Na2CrO2F [P63mc]
functional: DFT (PBE)
largest atomic magnetic moment: 2.39 μ_B
net magnetization: 0.00 T
E(lowest non-FM order) − E(FM): -35 meV per magnetic atom

Ni5Be4P [C2/m]
functional: r2SCAN meta-GGA
calculated density: 6.58 g cm⁻³
energy relative to competing phases: 33 meV per atom
E_coh per atom: 4.62 eV per atom
DOS at the Fermi level: 0.48 per eV per atom

SrTcCoSi2 [P4/nmm]
functional: r2SCAN meta-GGA
mean atomic volume: 17.6 Å³/atom

ScWN3 [Pna2_1]
functional: r2SCAN meta-GGA
total magnetic moment per atom: 0.00 μ_B/atom